SbPTe₃ in C2/m, monoclinic; rev-vdW-DF2; heat of formation 0.0 eV atom⁻¹
TiGeO4 in P21/c; PBEsol; heat of formation -2.4 eV atom⁻¹
SnGaF₅ in C2/c, monoclinic; HSE06 (remark: doubtful: it includes the strain energy of another functional's geometry); heat of formation -2.6 eV atom⁻¹
SrFeOsO₆ in P312, trigonal; r2SCAN (remark: doubtful: the cell isn't fully relaxed); heat of formation -1.7 eV atom⁻¹
Ca₂MgTe₃ in Immm, orthorhombic; r2SCAN; heat of formation -1.6 eV atom⁻¹
Nb₃Ir₅ in Amm2, orthorhombic; revTPSS (remark: doubtful: it includes the strain energy of another functional's geometry); heat of formation -0.5 eV atom⁻¹
Rh₂CoRu₅Ni₄ in Cm, monoclinic; PBEsol (remark: doubtful: it relaxed to a cell whose proportions differ from the given one's by over 8%); heat of formation 0.1 eV atom⁻¹
Ag6Ni2RhAu3 in Cmmm; PET-OMat-S (machine-learned potential); heat of formation 0.1 eV atom⁻¹
InGa3Al2P6 in Pmm2; PBEsol+D3(BJ); heat of formation -0.4 eV atom⁻¹
MgCd3Te2Se2 in Cmm2; SCAN; heat of formation -0.7 eV atom⁻¹
InGe₆Te₈ in R3̄, rhombohedral, freestanding sheet, 1 ML; r2SCAN+rVV10; heat of formation 0.1 eV atom⁻¹
K2NbBr2I4 in C2/m; r2SCAN; heat of formation -1.3 eV atom⁻¹